First-principles data

[r2SCAN meta-GGA] zinc-blende GaAs in F-43m, Se on As's site next to interstitial H, charge 0, C3v symmetry, local vibrational mode: the highest of 2, mainly a stretch of Ga-H (remark: the neighbours' giving way would lower it by roughly 1%): anharmonic fundamental wavenumber without mode coupling = 1656 cm-1, anharmonic first-overtone frequency = 3253 cm-1, ν_anh(0→1) with D replacing H = 1190 cm-1, frequency ratio r = ω_H/ω_D including anharmonicity = 1.392, (ν_anh − ν_harm)/ν_harm = -3.6 %